Q: What does r2SCAN give for zinc-blende AlSb (-1.6% uniaxial strain along [110])?
A: The total energy per atom referenced to zero strain is 2.070 meV atom⁻¹ and the axial stress under uniaxial loading (tensile positive) is -1.417 GPa.

Q: What does Stillinger-Weber (force field) give for trigonal Cd4Hg2STe5 (P3m1) (+1% uniaxial strain along [0001])?
A: The V/N is 32 A^3/atom.

Task: estimate the PBEsol result for rhombohedral magnesium iron oxide MgFeO3 (R-3) (+2% uniaxial strain along [0001]).
Answer: a 4.876 Å, length of lattice vector c 13.84 Å, density ρ 4.479 g/cm3, mean nearest-neighbour (NN) spacing 1.899 Å, minimum first-shell distance around Fe 1.871 Å and first-shell Fe bond distance (max.) 1.879 Å

Task: estimate the PET-MAD-S 1.6 (machine-learned potential) result for CuAlSSe (Pmm2) (remark: without LO-TO splitting).
Answer: ω_max(Γ) 425 cm⁻¹

Q: What does r2SCAN+SOC give for hexagonal ordered Hf0.5Zr0.5N (P-6m2)?
A: The V/N is 12 A^3/atom.

Q: What does GFN1-xTB (tight binding) give for wurtzite GaAs (P63mc) (+3% biaxial strain in the (0001) plane)?
A: The wavenumber of the lowest-lying optical phonon at the Brillouin zone centre (negative if imaginary) is 48.97 cm⁻¹.

Task: estimate the SCAN result for chalcopyrite BeGeP2 (+1.5% uniaxial strain along [001]).
Answer: V/N 18 A^3/atom

Task: estimate the PBE+D3(BJ) result for orthorhombic barium zirconium telluride BaZrTe6 (Amm2).
Answer: first-shell Zr bond distance (max.) 3.189 Å

Task: estimate the r2SCAN result for rhombohedral lead mercury sulfide PbHg6S7 (R3m) (remark: doubtful: the gap is so narrow that the bands may be crossed or inverted).
Answer: calculated smallest direct gap 0.138 eV

Task: estimate the r2SCAN result for orthorhombic ordered Zr0.5Ti0.5Sn (Pmn21) (-2.25% biaxial strain in the (010) plane, other dimensions held).
Answer: total energy per atom referenced to zero strain 16.72 meV atom⁻¹ and average in-plane stress (tensile positive) -5.834 GPa

Q: What does vdW-DF give for trigonal WReSe3Te (P3m1) (at 6 GPa)?
A: The DOS near E_F (about ±0.2 eV) is 0.566 states/eV per atom.

Q: What does vdW-DF-cx give for rhombohedral GeSi6C7 (R3m)?
A: The DOS near E_F (about ±0.4 eV) is 0.202 states/eV per atom.

Task: estimate the PBE result for NaLaZr2O6 (Pmma) (+3.6% biaxial strain in the (010) plane, other dimensions held).
Answer: total energy per atom referenced to zero strain 35.32 meV atom⁻¹ and average in-plane stress (tensile positive) 10.55 GPa

Q: What does PBEsol give for trigonal GeTi3O8 (P312) (-3% uniaxial strain along [0001])?
A: The a is 5.860 Å, the length of lattice vector c is 18.48 Å, the density ρ is 2.080 g/cm3, the mean nearest-neighbour (NN) spacing is 1.769 Å, the minimum first-shell distance around Ge is 1.731 Å and the first-shell Ge bond distance (max.) is 1.742 Å.

Q: What does PBE+U give for Ag2Cr5Ge4O14 (P1)?
A: The formation energy from the elements is -1.8 eV/atom.

Task: estimate the PBEsol result for orthorhombic magnesium hafnium titanium oxide MgHfTiO5 (Amm2) (-3.6% uniaxial strain along [001]).
Answer: a 10.24 Å, cell parameter along the b axis 3.912 Å, length of lattice vector c 9.621 Å, density ρ 5.699 g/cm3, mean nearest-neighbour (NN) spacing 1.939 Å and minimum first-shell distance around Hf 1.948 Å

Task: estimate the PBE+D3(BJ) result for tetragonal InBAs2 (P-4m2).
Answer: calculated bandgap energy 0.0 eV

Q: What does HSE06@PBE give for monoclinic SnSiS2Se2 (C2) (+4.5% biaxial strain in the (001) plane)?
A: The calculated smallest direct gap is 2.646 eV.

Task: estimate the rev-vdW-DF2 result for YGe2SbTe5 (P3m1) (+1.6% uniaxial strain along [0001]).
Answer: a 4.259 Å, length of lattice vector c 17.48 Å, density ρ 6.009 g/cm3, mean nearest-neighbour (NN) spacing 2.983 Å, minimum first-shell distance around Te 2.931 Å and first-shell Te bond distance (max.) 3.277 Å

Q: What does LDA give for orthorhombic In2GaAlAs2P2 (Pmm2)?
A: The directional harmonic mean hole mass ⟨1/m_h*⟩⁻¹ is 0.136 m_0.

Q: What does LAK give for rhombohedral intermetallic Ni3Fe (R-3m) (+3% biaxial strain in the (0001) plane)?
A: The calculated bandgap energy is 0.0 eV.

Task: estimate the LDA (VWN) result for MoReS2Se2 (Cm).
Answer: calculated bandgap energy 0.0 eV

Task: estimate the SCAN result for cubic ordered Ta0.5Nb0.5Co2 (F-43m) (spins ferromagnetic) (remark: doubtful: it includes the strain energy of another functional's geometry).
Answer: formation energy from the elements -0.1 eV/atom

In the lab, Ti2Ni (Fd-3m) shows a formation enthalpy of -20 kcal/mol (298 K).
Task: estimate the LDA result for tetragonal intermetallic Ti2Ni (I4/mcm).
Answer: formation energy from the elements -0.3 eV/atom

Q: What does LDA give for Hf3Si3N8 (R3)?
A: The calculated bandgap energy is 2.6 eV.

Q: What does PET-MAD-S 1.6+D3(BJ) (machine-learned potential) give for trigonal lead hafnium nitride PbHfN2 (P3m1) (remark: doubtful: the cell is unstable against strain in DFT)?
A: The elastic stiffness constant C11 is 164.4 GPa, the elastic stiffness constant C12 is 80.36 GPa, the elastic stiffness constant C13 is 10.35 GPa, the elastic stiffness constant C33 is 48.09 GPa and the elastic stiffness constant C44 is -5.72 GPa.

Task: estimate the PBEsol result for trigonal intermetallic Co5Pt2Cu (P3m1).
Answer: DOS near E_F (about ±0.2 eV) 0.873 states/eV per atom, spin polarization near the Fermi level -60.07 % and largest on-site spin moment 1.880 Bohr magnetons

Q: What does RPBE give for anti-Ruddlesden-Popper Ba4Sb2O (I4/mmm)?
A: The directional harmonic mean hole mass ⟨1/m_h*⟩⁻¹ is 0.297 m_0.

Q: What does SevenNet-0 (machine-learned potential) give for orthorhombic ordered Ta0.25Nb0.75O2 (Pmmm)?
A: The bulk modulus K is 220 GPa.

Q: What does MACE-MPA-0 (machine-learned potential) give for monoclinic intermetallic RuCoNi (C2/m) (+1.5% uniaxial strain along [010])?
A: The V/N is 12 A^3/atom.

Q: What does PBE give for orthorhombic intermetallic W2Ag (Fmmm) (+0.75% uniaxial strain along [100])?
A: The a is 3.220 Å, the cell parameter along the b axis is 4.410 Å, the length of lattice vector c is 14.04 Å, the density ρ is 15.84 g/cm3, the mean nearest-neighbour (NN) spacing is 2.728 Å and the minimum first-shell distance around W is 2.727 Å.

Q: What does PBE give for LiVCl4 (I41md) (remark: doubtful: it includes the strain energy of another functional's geometry)?
A: The formation energy from the elements is -1.4 eV/atom.